Calculated properties

formula	system	theory	remark	result
(0001) surface of rhenium carrying 3.8 Br per nm² on the terrace	etch step *ReBr + *Br → ReBr2(g) (the Re is an adatom, and takes Br from the terrace), 1.05 nm² cell	r2SCAN+rVV10	not checked against measurements; a higher saddle may lie on the way; the open-shell product is less sure	overall activation energy with desorption included, taken as the largest climb from any state to a later one 6.06 eV
bare amorphous InGaZnO4	etch step (*Cl)(*O)2ZnCl → the surface without it + ZnCl2(g) (ZnCl2 leaving; once the site has reacted with 2 HCl), 1.16 nm² cell	RPBE//r2SCAN+rVV10	not checked against measurements; one patch of a glass that a learned potential made; other bonds change too; the products lie above the transition state; the saddle covers only part of the step	overall activation energy with desorption included, taken as the largest climb from any state to a later one 0.45 eV
hydroxylated HfO2 (monoclinic) (-111), 2.3 terminal + 2.3 bridging OH/nm^2	reaction O-H* + Zr(NMe2)4 → O-Zr(NMe2)3* + HNMe2 (first ligand exchange), 1.31 nm² cell	HSE06-D3(BJ)//r2SCAN+rVV10	r2SCAN+rVV10 missed its lab check on barriers; includes a rearrangement after desorption	overall reaction barrier, maximum energy rise from any state to a subsequent state, including product desorption 0.06 eV
Cl-covered Si(001)-2×1, strained by −1.5% in its plane	reaction GeH4(g) + Cl* → H* + GeH3Cl(g) (exchange with a surface group; the two bonds swap partners) at a surface Si atom, 2.29 nm² cell	ωB97M-V//r2SCAN+rVV10	not checked against measurements; includes a rearrangement after desorption	overall reaction barrier, maximum energy rise from any state to a subsequent state, including product desorption 1.76 eV
(110) surface of molybdenum carrying 3.6 I per nm² on the terrace	etch step *MoI3 + *I → MoI4(g) (the Mo is an adatom, and takes I from the terrace), 1.12 nm² cell	r2SCAN+rVV10	not checked against measurements; the open-shell product is less sure	overall activation energy with desorption included, taken as the largest climb from any state to a later one 6.98 eV
CuCl2(001)	ligand transfer Cl* + Zn(C2H5)2 → C2H5* + ZnCl(C2H5), which hands C2H5 to a top Cu atom (originally bonded to 4 Cl), 1.67 nm² cell	RPBE//r2SCAN+rVV10	r2SCAN+rVV10 missed its lab check on barriers; a barrierless path may exist; a higher saddle may lie on the way; a lower magnetic state may exist; a spin crossing wasn't calculated; its electronic state is in doubt; the product has a lower form	overall activation energy with desorption included, taken as the largest climb from any state to a later one 0.91 eV
O diffusion into the Ni/Si-terminated NiSi(111) surface	axes b < a < c, 1.3 O atoms/nm², from its most stable site on the surface to that up to 2.15 Å deep	rev-vdW-DF2	not checked against measurements; the saddle leads to a state with a displaced host atom	overall barrier height excluding zero-point energy 3.53 eV
inward hopping of H at the Al (111) facet	2.0 H atoms/nm², from its most stable site up to 2.15 Å deep to that 2.15 to 4.3 Å deep	r2SCAN+rVV10 on rescaled rev-vdW-DF2 geometries	-	overall barrier height excluding zero-point energy 0.28 eV